DFT results

1. chalcopyrite copper gallium diselenide, (110)-oriented surface, 4.0 Å slab: PBEsol IP 5.61 eV
2. 2H-SnS2 (P-3m1), sheet, 4 layers: r2SCAN+D3(BJ) IP 7.03 eV; vs observed: SnS2 (P-3m1): ionisation energy 6.44 eV (single crystal, 300 K, slight surface contamination, possible band bending, XPS)
3. Bi2Te3 (R-3m), sheet, 2 layers: LDA IP 5.24 eV; vs observed: Bi2Te3 (R-3m): ionisation energy 5.3 eV (photoemission threshold)
4. GaAlS3 (C2/m), (001) surface, 20.6 Å film: HSE06@PBE IP 7.20 eV
5. tetragonal AgCuO (#95), (100)-oriented surface, 8.8 Å slab: HSEsol IP 6.23 eV
6. monoclinic ordered InSe0.5S0.5 (#6), ultrathin sheet, 1-layer-thick film: r2SCAN+rVV10 IP 6.42 eV
7. monoclinic Bi3SbS3Te3 (#6), ultrathin sheet, 2-layer slab: PBE+D3(BJ) (remark: doubtful) IP 5.46 eV
8. monoclinic arsenic triselenide (#12), ultrathin sheet, 3-layer slab: PBE+D3(BJ) IP 5.12 eV
9. WS2, V substituting for W in a sheet, under +0.5% of biaxial strain in its plane, 14.3% V: HSE06 (remark: doubtful) IP 6.01 eV
10. monoclinic lead sesquioxide (#14), (010)-oriented surface, 5.8 Å slab: r²SCAN IP 5.92 eV
11. rhombohedral ordered AlP0.5As0.5 (#160), (11-20)-oriented surface, 5.9 Å slab: WC IP 5.55 eV
12. orthorhombic yttrium chromite, (100)-oriented surface, 5.5 Å slab: PBEsol (remark: not the ground state) IP 3.80 eV
13. InGaSe2 (R3m), sheet, 3 layers: PBEsol+D3(BJ) (remark: doubtful) IP 5.09 eV
14. Ge2Sb2Te5 (Cm), (010) surface, 6.0 Å film: HSE06 IP 4.77 eV
15. orthorhombic GaAl2P2N (#44), (100)-oriented surface, 5.4 Å slab: LDA IP 5.28 eV
16. tetragonal CuIn2PS2 (#119), (100)-oriented surface, 8.0 Å slab: PBEsol IP 4.85 eV
17. monoclinic Ga3AlN3P (#8), (010)-oriented surface, 6.7 Å slab: r²SCAN IP 5.55 eV
18. rhombohedral KScO2 (#166), (11-20)-oriented surface, 4.8 Å slab: PBEsol IP 3.37 eV
19. romarchite (tin monoxide), ultrathin sheet, 1-layer-thick film: LDA IP 5.47 eV; vs observed: SnO (P4/nmm): ionisation energy 4.65 eV (film, p-type, measured in air, photoelectron spectroscopy in air)
20. hexagonal Y2Sc2Si3 (#187), (11-20)-oriented surface, 4.7 Å slab: r²SCAN IP 3.50 eV
21. HfTiS4 (P2/m), sheet, 1 layer: PBE+D3(BJ) IP 6.03 eV
22. Cs2ScInF6 (Fm-3m), (110) surface, 10.0 Å film: PBE IP 5.28 eV
23. zinc-blende Si0.5Ge0.5, (110)-oriented surface, hydrogen-terminated film, 4.0 Å thick: revTPSS IP 5.10 eV
24. rhombohedral NaBiSe2 (#160), (11-20)-oriented surface, 4.9 Å slab: PBE IP 5.36 eV